{"compound": "isolated Mo atom on a suspended pristine 1H-MoTe2 monolayer", "system": "adsorption configuration, supercell of 63 atoms excluding the adatom", "method": "HSE06+rVV10 on r2SCAN+rVV10 geometries", "E_HOMO − E_vac (atom side) [eV]": -4.20, "E_LUMO vs. vacuum level on the side with the atom [eV]": -3.64}